DFT results

Compound & System & Theory & Mean N charge state from Bader partitioning, positive for electron loss [e] \\
\hline
wurtzite AlN with Ti on 2.08% of the cation sites and C on 2.08% of the anion sites & stress-free, one quasi-random Al47TiCN47 cell & r²SCAN+rVV10 & -2.48 \\